HSE06 hybrid DFT run on La2Y4Sn3O2 (space group I4/mmm), neutral Y-on-Sn antisite (9-fold site), 33-atom cell, from the pure elements (remark: doubtful: it includes the strain energy of another functional's geometry) finished: energy of formation = 3.98 eV